wurtzite SiGe, (10-10) facet, H-capped slab of thickness 13.5 Å
functional: DFT-r2SCAN
centre-to-centre vertical distance between the film's highest and lowest atoms other than hydrogen: 11.19 angstrom
minimum interatomic distance excluding H atoms: 2.386 angstrom

monoclinic Si3Ge (space group Cc, No. 9), (010) facet, H-capped slab of thickness 13.5 Å
functional: DFT-PBE
centre-to-centre vertical distance between the film's highest and lowest atoms other than hydrogen: 11.39 angstrom
minimum interatomic distance excluding H atoms: 2.320 angstrom

SnGe (space group R-3m), (0001) surface, 21.5 Å film, hydrogen-capped
functional: DFT-PBE
centre-to-centre vertical distance between the film's highest and lowest atoms other than hydrogen: 18.51 angstrom
minimum interatomic distance excluding H atoms: 2.490 angstrom

Ge-III, (001) facet, H-capped slab of thickness 7.0 Å
functional: DFT-PBEsol
centre-to-centre vertical distance between the film's highest and lowest atoms other than hydrogen: 5.522 angstrom
minimum interatomic distance excluding H atoms: 2.420 angstrom

monoclinic GeSi2 (space group C2/m, No. 12), (001) facet, H-capped slab of thickness 11.5 Å
functional: DFT-PBE
centre-to-centre vertical distance between the film's highest and lowest atoms other than hydrogen: 10.42 angstrom
minimum interatomic distance excluding H atoms: 2.366 angstrom

gray tin (Sn), (001) facet, H-capped slab of thickness 6.5 Å
functional: DFT-PBEsol
centre-to-centre vertical distance between the film's highest and lowest atoms other than hydrogen: 4.787 angstrom
minimum interatomic distance excluding H atoms: 2.803 angstrom

4H-SiC (space group P63mc, No. 186), (10-10) facet, H-capped slab of thickness 10.7 Å
functional: DFT-PBE
centre-to-centre vertical distance between the film's highest and lowest atoms other than hydrogen: 9.793 angstrom
minimum interatomic distance excluding H atoms: 1.883 angstrom

cubic diamond (C), (110) facet, H-capped slab of thickness 3.8 Å
functional: DFT-r2SCAN
centre-to-centre vertical distance between the film's highest and lowest atoms other than hydrogen: 2.470 angstrom
minimum interatomic distance excluding H atoms: 1.523 angstrom

monoclinic SnSiGe2 (space group C2/m, No. 12), (001) facet, H-capped slab of thickness 14.2 Å
functional: DFT-PBE
centre-to-centre vertical distance between the film's highest and lowest atoms other than hydrogen: 13.71 angstrom
minimum interatomic distance excluding H atoms: 2.417 angstrom

Si, (001) facet, H-capped slab of thickness 6.8 Å
functional: DFT-PBE
centre-to-centre vertical distance between the film's highest and lowest atoms other than hydrogen: 5.415 angstrom
minimum interatomic distance excluding H atoms: 2.355 angstrom

SiSn (space group Pmma), (001) surface, 18.1 Å film, hydrogen-capped
functional: DFT-PBEsol
centre-to-centre vertical distance between the film's highest and lowest atoms other than hydrogen: 16.26 angstrom
minimum interatomic distance excluding H atoms: 2.433 angstrom

orthorhombic SiGe3 (space group Imm2, No. 44), (010) facet, H-capped slab of thickness 19.6 Å
functional: DFT-PBEsol
centre-to-centre vertical distance between the film's highest and lowest atoms other than hydrogen: 17.05 angstrom
minimum interatomic distance excluding H atoms: 2.387 angstrom

trigonal SnSi2Ge3 (space group P3m1, No. 156), (11-20) facet, H-capped slab of thickness 4.0 Å
functional: DFT-PBEsol
centre-to-centre vertical distance between the film's highest and lowest atoms other than hydrogen: 2.179 angstrom
minimum interatomic distance excluding H atoms: 2.379 angstrom

zinc-blende SnC (space group F-43m), (110) surface, 5.3 Å film, hydrogen-capped
functional: DFT-PBEsol
centre-to-centre vertical distance between the film's highest and lowest atoms other than hydrogen: 3.539 angstrom
minimum interatomic distance excluding H atoms: 2.156 angstrom